## (100) tetragonal TlGaSe2 surface (#140), 3.9 Å film
r2SCAN results
calculated band gap: 1.25 eV
lab value: bulk TlGaSe2 (monoclinic, C2/c): band gap = 1.95 eV (indirect)

## (11-20) rhombohedral Pb4SnSe5 surface (#166), 8.6 Å film
PBEsol results
calculated band gap: 0.78 eV

## (110) tetragonal AgInSe2 surface, 6.4 Å film
r2SCAN results
conduction band minimum below the vacuum level: 4.16 eV

## ZnSiO3 (C2/m), neutral O vacancy (2-fold site), 30-atom cell, from the pure elements
r2SCAN+rVV10 results
remark: doubtful: it includes the strain energy of another functional's geometry
E_form: 6.40 eV

## C15b ZrCu5, neutral Cu vacancy defect (16-fold site), 24-atom cell
PBEsol results
average outward movement of the atoms coordinating the defect site: 0.004 angstrom
greatest distance moved by any host atom: 0.025 angstrom

## TaAl, film with its surfaces parallel to the (110) planes, about 12 Å thick ({100} on the underlying cubic axes), with In for the outermost Al
LDA results
electronic density of states near the Fermi level (within about 0.2 eV): 0.523 states/eV per atom

## M'-YTaO4 (#13), neutral Ta-on-Y antisite defect, 24-atom cell
PBE results
total spin moment per cell: 1.998 Bohr magnetons
maximum spin magnetic moment on a single atom: 0.903 Bohr magnetons

## (11-20) trigonal CaAl2Si2 surface (#164), 6.2 Å film
PBEsol results
workfunction: 4.22 eV

## rhombohedral CdHfCl6 (#146), nanosheet, 3 layers
MACE-MPA-0+D3(BJ) (machine-learned potential) results
energy of cleavage: 0.20 J/m²

## hexagonal CsLiSO4 (#173), neutral S vacancy defect, 28-atom cell
PBE results
average outward movement of the atoms coordinating the defect site: -0.238 angstrom
greatest distance moved by any host atom: 0.447 angstrom

## WGeSi, film with its surfaces parallel to the (110) planes, about 14 Å thick
r2SCAN results
workfunction: 4.30 eV

## HfZrN2 (P-6m2)
MACE-MPA-0 (machine-learned potential) results
frequency of the lowest Γ-point optical mode (negative values denote imaginary frequencies): 149.3 cm^-1

## L12 Pd3Pt (#221)
WC results
remark: doubtful
electronic density of states near the Fermi level (within about 0.4 eV): 1.552 states/eV per atom

## (001) S-phase MgCuAl2 surface, 10.6 Å film
BLYP results
electronic density of states near the Fermi level (within about 0.2 eV): 0.466 states/eV per atom

## cubic Cd4TeSe3 (#215)
optB88-vdW results
incompressibility: 44 GPa

## tetragonal Ca2CuO2Br2 (#139)
PBE+D3(BJ) results
remark: doubtful
lattice parameter c: 16.82 angstrom
avg. interlayer spacing: 8.410 angstrom
lab value: a = 3.875, c = 17.264 Å (K2NiF4 type, X-ray diffraction)